DFT results

vacant O site near the boundary between non-crystalline HfO2 and non-crystalline In3GaZn2O8, site with 3 In and 1 Zn neighbors in amorphous In3GaZn2O8, 2.5 Å away from interface 1, electron chemical potential at the a-In3GaZn2O8 VBM, with respect to O2 molecules by HSE06 (remark: one site in one model; a lower structure may be missing; not checked against measurements) → E_form(q = +2) -1.21 eV
Si(100)-(2×1), with one F on each dimer atom, surface Si atom (bonded to 3 Si, and to C of the adsorbate; 1.5 Å below the adsorbate-free surface's top heavy atom) beside reacted GaEt3 (split into C4H10FGa (with F from the slab, with no bond to the surface) and C2H5 (on Si)), coverage 0.85 per nm² by r2SCAN+rVV10 (remark: other products may be lower) → Si-Si bond length (min) 2.36 Å, maximum bond distance r_max(Si–Si) 2.41 Å, distance from surface Si to the bonded C atom of the adsorbate 1.89 Å
NbIr (space group Pmma) by TASK (remark: not checked against measurements; the lattice has imaginary phonons at 295 K in one or more functionals) → Sharvin conductance per unit area through the (001) plane 0.825 ×10¹⁵ S/m², Sharvin conductance per unit area through the (100) plane 0.694 ×10¹⁵ S/m², Sharvin conductance per unit area through the (010) plane 0.962 ×10¹⁵ S/m², Sharvin conductance per unit area through the (110) plane 0.970 ×10¹⁵ S/m², Sharvin conductance per unit area through the (101) plane 0.832 ×10¹⁵ S/m², Sharvin conductance per unit area through the (011) plane 1.00 ×10¹⁵ S/m²
α-PbO2-type (TiO2)_8 cell with Sr occupying 1 and Ta occupying 2 of the Ti positions, lowest-energy config. found, stress σ = 0 by PBEsol (remark: the same calculation in r2SCAN+rVV10 missed its lab check; the α-PbO2-type cell is partly reconstructed; these methods wrongly put other TiO2 phases below rutile; the α-PbO2-type cell's phonons weren't tested) → relative energy (rutile = 0) -93.7 meV per formula unit